Computed values

crystal & system & method & remark & εr along b between E = −1 and +1 MV/cm & induced polarisation along the b axis at 1 MV/cm, in the stiffer sense [μC/cm2] & volumetric capacitive energy density at 1 MV cm⁻¹ along b, for the field sign giving the smaller induced polarization [J/cm³] & induced polarization ΔP at E = 1 MV/cm in the more polarizable sense of b [μC/cm2] & ESD at 1 MV/cm along b (softer bias polarity) [J/cm³] \\
\hline
perovskite (BaTiO3)_8 cell with Ga occupying 1 and Ta occupying 1 of the Ti positions & lowest arrangement found, stress-free, space group Cm, pseudocubic axes a ≤ b ≤ c, single domain at 0 K and fixed strain & LDA & the same calculation in r2SCAN+rVV10 missed its lab check; seems to include a switch that may be irreversible; the cell is polar, so this may be a frozen ferroelectric's response & 162 & 5.82 & 2.65 & 22.63 & 2.76 \\